Calculated properties

Pb2SrB3P3O15 [C2, #5] by HSE -> mean bond length at the Pb site for 10-fold coordination 2.750 angstrom, mean bond length at the Sr site for 10-fold coordination 2.738 angstrom